Computed values

- bare W(110) versus amorphous Si3N4 with surface densities of 4.3 nm⁻² NH2 and 4.3 nm⁻² NH, initial uptake of MoCl5 after the inhibitor C6H6 (100 Pa; a full layer wherever it stays), under 10 Pa of precursor: transition-state theory on r2SCAN+rVV10 (no better than guessing on published processes) (remark: this method missed its lab check on sticking probabilities; first steps on ideal surfaces, not a film's selectivity; one patch of a glass that a learned potential made; the limits are for a further step that takes 1 s or no time; the slab has a lower form; this approach missed its lab check on selectivity; uptake on Si3N4 may be too high; uptake on W(110) is rough) lower limit of log10 r_uptake(W(110)) − log10 r_uptake(Si3N4) at 400 °C -2.4, lower limit of log10 r_uptake(W(110)) − log10 r_uptake(Si3N4) at 550 °C -4.7, upper end of the range of log10(rate on W(110) / rate on Si3N4) for uptake at 400 °C 0.0, upper end of the range of log10(rate on W(110) / rate on Si3N4) for uptake at 550 °C 0.3